First-principles data

GeSc$_2$Se$_2$Te$_2$ (Imm2, no. 44) by PET-OMAD-S (machine-learned potential) → E$_f$ -0.99 eV per atom
NaInI$_4$, two-dimensional (2D) nanosheet by PBEsol → calculated energy gap 1.48 eV
Sr2HfNbO6 (strontium hafnium niobium oxide) (P4/m) by PBEsol → V/N 13.2 Å³ per atom
ordered W$_{0.5}$Mo$_{0.5}$ (Cmmm, no. 65), uniaxial [001] strain of +1.5% by PBE → V/N 16.0 Å³ per atom
CdMgSSe (P3m1), +1.5% biaxial strain in the (11-20) plane by LDA → m$_e$* 0.14 mₑ
PtNiAlAs (Pmn21) by MACE-MPA-0 (machine-learned potential) → V/N 15.2 Å³ per atom
rock-salt HfN by vdW-DF-cx (remark: without LO-TO splitting) → highest optical phonon frequency at Γ 510 1/cm
AuCuSn$_2$ (P$\bar{3}$m1, no. 164), uniaxial [0001] strain of -2.4% by PBEsol (remark: without LO-TO splitting) → highest optical phonon frequency at Γ 239 1/cm
chalcopyrite MgSiP$_2$, uniaxial [001] strain of +1.6% by HSE06@PBE → calculated smallest valence-to-conduction band gap at the same k-point 2.035 eV [measured: unstrained MgSiP2 (chalcopyrite, I-42d): band gap 2.03 eV (298 K, pseudodirect, E perpendicular to c, photoconductivity)]
NiAl$_5$ (P4/mmm, no. 123) by EAM (force field) → lowest Γ-point phonon frequency excluding acoustic modes (imaginary reported as negative) 82.03 1/cm
ordered Ta$_{0.25}$Nb$_{0.75}$As$_{0.5}$P$_{0.5}$ (Cm, no. 8), under biaxial strain of -0.5% in the (001) plane by PBEsol → strain energy per atom 0.776 meV atom⁻¹, average of the two in-plane principal stresses (tension taken as positive) -1.474 GPa
Mn$_2$Sb (P4/nmm, no. 129), ferromagnetic (110) planes stacked antiferromagnetically by PBEsol → calculated density 8.328 g/cm3, nearest-neighbor distance averaged over all atoms 2.586 angstrom [measured: Mn2Sb (P4/nmm): density 7 g/cm³]